Simulation summary

the gas-phase oxygen transfer IrH(PF3)3 + N2O → IrH(O)(PF3)3 + N2 | ωB97M-V//ωB97X-D3(BJ) | ratio of the Eckart tunneling-corrected to the uncorrected rate constant at 100 °C (highest TS, singlet pathway): 1.7 | ratio of the Eckart tunneling-corrected to the uncorrected rate constant at 200 °C (highest TS, singlet pathway): 1.4 | ratio of the Eckart tunneling-corrected to the uncorrected rate constant at 300 °C (highest TS, singlet pathway): 1.2 | ratio of the Eckart tunneling-corrected to the uncorrected rate constant at 400 °C (highest TS, singlet pathway): 1.2
ordered Ga0.5Al0.5Sb (space group P-4m2), Co in an interstitial position, an ordered alloy | DD-RSH-CAM (remark: a lower state may be missing; spin-orbit coupling matters here, and is left out; less sure for a partly filled d or f shell; a charge may not be stable; this method missed its lab check) | trap level Et − Ev (+/2+): 0.01 eV | trap depth Ec − Et (+/2+): 1.15 eV
MoP (space group P-6m2), C trapped at a vacancy of P, C next to 6 Mo | DFT-r2SCAN | energy quantum of the softest of the three localised carbon vibrations with the host held fixed: 40 meV | C vibrational energy ħω (middle of three modes, frozen host lattice): 52 meV | highest C vibrational frequency ħω in the rigid-lattice approximation: 52 meV
CO adsorbed on bare ZrN(100), coverage 0.73 per nm², intact | r2SCAN+rVV10 (remark: the program warned about an electronic state) | surface deformation energy: 0.59 eV | adsorbate distortion energy: 0.31 eV | interaction energy between the deformed adsorbate and the deformed surface: -2.17 eV | nonlocal dispersion contribution to the adsorption energy: -0.15 eV | ΔZPE of adsorption: 0.05 eV | highest harmonic vibrational frequency of the adsorbate: 1633 cm-1
gas-phase formation of SnClI3 and HCl from SnCl2I2 and HI by protonolysis | CCSD(T)//ωB97X-D3(BJ) | 298 K reaction enthalpy: -24.2 kJ/mol
wurtzite gallium nitride (space group P63mc), pair made of Li in an interstitial position and Li at the Ga position, charge +1, spin 1, about Cs symmetry, nucleus: N with 4 Ga at 1.93 to 1.95 Å, 2.98 Å from the atom with the most spin, mean of 2 alike | DFT-HSE06 | ¹⁴N isotropic hyperfine coupling constant: 1.95 MHz | nitrogen-14 anisotropic hyperfine parameter (A∥ − a)/2: 1.61 MHz | ¹⁴N quadrupole coupling constant e²qQ/h: 0.39 MHz | electric field gradient asymmetry parameter: 0.26 | local spin population from Voronoi analysis: 0.057 electrons | s-orbital spin population in the atom's PAW sphere: 0.002 electrons
amorphous indium gallium oxide with an atomic In:Ga ratio of 1:2, Ga atom (bonded to 5 O; to 4 O without the defect; 3.45 Å from the defect) at an O vacancy holding two H (charge +2; as one H on metal and a hydroxyl; the missing O was bonded to 2 In and 1 Ga; nearest metals Ga at 1.9 Å, In at 2.3 Å, In at 2.4 Å, In at 3.4 Å and Ga at 3.5 Å) | HSE06 on r2SCAN geometries (remark: such values missed their lab check; a learned potential made the glass; includes a lasting rearrangement of the glass) | ⁷¹Ga quadrupolar coupling constant C_Q: -12.5 MHz
reaction Hf(CH3O)(MeCp)2(CH3)(g) + SiHCl3(g) → HfSi(s) + 2 cyclo[C(CH2)CHCHCHCH](g) + CO(g) + H2(g) + CH4(g) + 3 HCl(g) | rev-vdW-DF2 (remark: this method missed its lab check, putting depositions too far uphill) | electronic energy change of the reaction, ΔE: 7.74 eV | ΔrG at 200 °C, pi = 1 bar for every gas: 3.13 eV | ΔrG at 300 °C, pi = 1 bar for every gas: 2.31 eV | ΔrG at 400 °C, pi = 1 bar for every gas: 1.48 eV
beta-gallium oxide, vanadium at the Ga position, on the Ga site with 4 O neighbours at a mean 1.84 Å, net spin 0 μB at charge +2 and 1 μB at charge +1, in a metastable form at charge +1 | r2SCAN + one-dimensional multiphonon theory with HSE06 coupling (remark: the host also self-traps holes; the repulsion is overstated; such values missed their lab check badly, and real capture can be far faster) | direct multiphonon hole capture cross-section at 300 K, charge state +1: 4.3e-21 cm²
reaction acac* → CH3C(CH)O* + CH3CO* on Al/Ru-terminated RuAl(110), acac: acetylacetonate | harmonic transition-state theory on r2SCAN+rVV10//rev-vdW-DF2 (remark: the same calculation in rev-vdW-DF2 missed its lab check on barriers; the slab's lower magnetic state isn't used) | 200 °C forward rate constant, log10(k/s⁻¹): 5.7 | 300 °C forward rate constant, log10(k/s⁻¹): 7.1 | 400 °C forward rate constant, log10(k/s⁻¹): 8.1 | log10 of the reverse reaction rate per site in s⁻¹ at unit coverages and 300 °C: 1.2
cubic boron nitride, pair made of a N monovacancy and Si at the B position, charge 0, spin 1, about C3v symmetry, nucleus: N with 3 B at 1.55 to 1.57 Å and 1 Si at 1.85 Å, 1.85 Å from the atom with the most spin, mean of 3 alike | r2SCAN on HSE06 geometries (remark: in a test radical the isotropic part was over 25% off the all-electron value) | ¹⁴N isotropic hyperfine coupling constant: 7.01 MHz | nitrogen-14 anisotropic hyperfine parameter (A∥ − a)/2: 1.04 MHz
amorphous In-Ga-Zn-O (In:Ga:Zn = 2:3:1), O atom (neighbours Ga at 1.85 Å (which has 4 O), In at 2.09 Å (5 O), In at 2.14 Å (5 O)), defect-free, quenched sample 7, 1 eV broadening, energy scale calibrated to ZnO's measured peak | r2SCAN with a full core hole (remark: not checked against measurements; a learned potential made the glass) | O K-edge XANES peak height (absolute cross section, peak 1 of 5): 0.93 Mb | O K-edge XANES peak height (absolute cross section, 2nd of 5 peaks): 0.68 Mb | σ_peak (O K-edge XAS, peak 3 of 5): 0.75 Mb | O K-edge NEXAFS peak height (absolute cross section, 4th of 5 peaks): 0.44 Mb | O K-edge NEXAFS peak height (absolute cross section, 5th of 5 peaks): 0.40 Mb
rutile TiO2 with 2 Ti replaced by Y and 1 by Mo in a supercell of 16 formula units, lowest arrangement found, stress-free, space group P1, the ideal rutile cell's axes a ≤ b | DFT (LDA) (remark: not checked against measurements; the rutile cell is partly reconstructed; the rutile cell can't hold a distortion that may lower it; undoped rutile TiO2 comes out much too soft; includes local shifts around the defects) | average a-axis polar displacement of titanium atoms: 0.022 angstrom | mean polar off-centring of titanium along the b axis: 0.004 angstrom | average polar shift of Ti in the c direction: 0.041 angstrom
intermediate in the gas-phase formation of WOClF3 and BCl2F from WOF4 and BCl3 via ligand exchange, singlet, with both the old and the new bonds | ωB97M-V//ωB97X-D3(BJ) (remark: not checked against measurements) | enthalpy minus the summed enthalpies of the isolated reactants, all at 298 K: -0.5 kJ/mol
aqueous WO2(OH)-OWO2OH + OH⁻ reaction (W–O cleavage, WO3 cluster model), 2 further explicit waters, etchant at 1 mol/L, hydrolysis | ωB97M-V/SMD//B3LYP-D4 (remark: this method missed its lab check; in ωB97M-V/SMD it lies below a neighboring minimum, so is no barrier from that side; includes the metal's uptake of water; the metal may hold too few waters; forms with a further bridge, which can be much lower, were left out) | Gibbs energy of the activated complex for tungsten–oxygen bond rupture minus that of the isolated reactants at 25 °C: -101.7 kJ/mol
Si(111), with one OH on each top Si atom, after replacing 5.2 OH per nm² by F, 1.15 nm² cell | r2SCAN+rVV10 | Q_Bader (mean, before modification) of surface Si that ends up bonded to 1 added F: 0.88 e | mean Bader charge of surface Si bonded to 1 added F, after modification: 0.83 e | mean d(Si–Si) of intact back bonds, pre-modification, surface Si receiving 1 added F: 2.351 angstrom | mean d(Si–Si) of intact back bonds, post-modification, surface Si with 1 added F: 2.345 angstrom
oxidative addition reaction IrCl(CO)3 + CH3CH2I → Ir(C2H5)ClI(CO)3 in the gas phase | PW6B95-D3(BJ)//ωB97X-D3(BJ) (remark: the same calculation in ωB97M-V missed its lab check on activation energies; backside and radical paths weren't searched) | H(TS) − H(separated reactants) at 298 K on the singlet (S = 0) surface: 136.5 kJ/mol
gas-phase formation of MoCl2F4 and HF from MoClF5 and HCl by protonolysis | PW6B95-D3(BJ)//ωB97X-D3(BJ) (remark: the same calculation in ωB97M-V missed its lab check on transition metals' reaction enthalpies) | 298 K reaction enthalpy: 21.8 kJ/mol
gaseous AlH(OH2), name: aquahydridoaluminium | binary-encounter-Bethe (BEB) theory on G0W0 levels//ωB97X-D3(BJ) (remark: not checked against measurements; a structure keeps a stray imaginary mode) | electron impact energy at maximum σ_ion: 50 eV
slab model of the tetragonal ZrO2 (110) surface (P42/nmc, free-standing, 2 cation layers), indexed on a 3.6 × 3.6 × 5.2 Å cell, in-plane lattice relaxed, with areas as cut, bare | LDA on r2SCAN+rVV10 geometries (remark: not checked against measurements) | parent bulk phase energy with the monoclinic (P21/c) bulk set to zero: 54.7 meV per cation
amorphous In-Ga-Zn oxide (In:Ga:Zn = 1:2:1), O atom (bonded to 3 Ga at 1.89 to 1.92 Å), defect-free, quenched sample 5 | HSE06 on r2SCAN geometries (remark: such values missed their lab check; a learned potential made the glass) | ¹⁷O quadrupolar coupling constant C_Q: 6.03 MHz
an O vacancy near the interface of Al2O3 on Ge(001), 0.4 Å into the amorphous Al2O3 from interface 1, the upper (001) face of Ge against Al2O3, at a site bonded to 1 Al + 2 Ge | DFT-r2SCAN (remark: one site in one model; shallow levels aren't counted) | thermodynamically stable charge state across the entire band gap of Ge: 0.00 e
the reaction CH3CH2CH2CH2* → CH3CH2CH2CH* + H* on Sc/Si-terminated ScSi(010) (axes c < a < b) | RPBE//rev-vdW-DF2 | Ea from the adsorbed reactant: 1.97 eV
copper (space group Fm-3m), substitutional Mn-Ru pair (both on Cu sites), 108-site supercell, 3.57 Å apart, on lattice sites 3.57 Å apart, sharing 4 host neighbours | PBEsol on rescaled r2SCAN geometries (remark: the same calculation in r2SCAN missed its lab check on indium's pairs in Cu and Ag) | binding energy Eb (positive values indicate an attractive interaction): 0.043 eV
hexagonal lanthanum oxide, Cu at the La position, charge +2, spin 1, about C1 symmetry, nucleus: O with 3 La at 2.28 to 2.36 Å, 3.23 Å from the atom with the most spin | DFT-HSE06 (remark: a lower, rearranged state exists) | isotropic hyperfine interaction with the oxygen-17 nucleus: -3.60 MHz | anisotropic ¹⁷O hyperfine coupling constant b (A∥ = a + 2b): -3.56 MHz | ¹⁷O nuclear quadrupole coupling e²Qq/h: -1.76 MHz | electric field gradient asymmetry parameter: 0.39 | local spin population from Voronoi analysis: 0.049 electrons | s-orbital spin population in the atom's PAW sphere: 0.001 electrons
ZrSiO4 (space group I41/amd), La on Zr's site next to a vacancy of O, charge +2, spin 1/2, about C1 symmetry, nucleus: La with 7 O at 2.28 to 2.44 Å, part of the defect, 4.85 Å from the atom with the most spin | r2SCAN on HSE06 geometries (remark: the defect's images may have set the spin's place) | local spin population from Voronoi analysis: 0.005 electrons
Cl/SiO2(101) (α-cristobalite, Cl coverage 4.9 nm⁻²), recoil ejection of SiCl from the surface, kick along the outward normal to the group SiCl as a whole, which has 3 Si-O bonds to the surface and whose Si lies 1.88 Å below the highest atom, 1.63 nm² cell at 0 K | RPBE on r2SCAN geometries (remark: not checked against measurements) | frozen-fragment dissociation energy for loss of neutral SiCl: 14.32 eV
uncovered (111) face of rhodium, C atom (bonded to 3 H and O; one of 4 alike) of intact adsorbed Ti(OMe)4, coverage 1.01 per nm² | RPBE ΔSCF on r2SCAN+rVV10 geometries (remark: not checked against measurements) | core-level C 1s binding-energy shift (relative to C bonded to 3 H and O in gaseous Ti(OMe)4, after adding the adsorbate-free surface's work function): -1.43 eV
Aurivillius-phase strontium bismuth tantalate (space group Cmc21), Ba at the Sr position, with the pure elements as reservoirs | DFT-HSE06 (remark: not checked against measurements) | formation energy with the Fermi level at midgap: 0.52 eV | ground-state defect charge for EF − EV = Eg/2: 0.00 e | E_form at the VBM (q = 0): 0.52 eV
M-phase (P21/c) ZrO2 (001) film with 6 layers of metal ions and vacuum on both sides, 2×1 cell, bare, doped with 1 La for Zr and 1 F for O per 54 Å² cell, dopants in the outermost cation layer | LDA on r2SCAN+rVV10 geometries (remark: not checked against measurements) | energy of solution of La from hexagonal La2O3 and HF, releasing monoclinic ZrO2 and H2O: -2.492 eV per La | doping-induced change in the vacuum level difference (dopant-side surface minus opposite surface): -1.37 eV
uncovered (110) face of molybdenum, band of the antisymmetric C-H stretch of CH3 bonded to Si (2 modes per cell) at the reacting site after the step SiMe3(NMe2) → SiMe3* + NMe2*, 1.1 nm² cell | r2SCAN+rVV10 (remark: such values missed their lab check in r2SCAN+rVV10; the product may have lower forms) | harmonic wavenumber of the lowest mode in the band: 3079 cm-1 | harmonic vibrational frequency of the band's highest mode: 3105 cm-1
amorphous In-Ga-Zn-O (In:Ga:Zn = 3:2:1), O atom (bonded to 3 In; 2.13 Å from the defect) at interstitial H (charge +1; as a hydroxyl; nearest metals In at 2.5 Å, In at 2.5 Å, In at 2.6 Å, In at 3.1 Å and Ga at 3.3 Å) | HSE06 on r2SCAN geometries (remark: such values missed their lab check; a learned potential made the glass) | ¹⁷O quadrupolar coupling constant C_Q: -5.29 MHz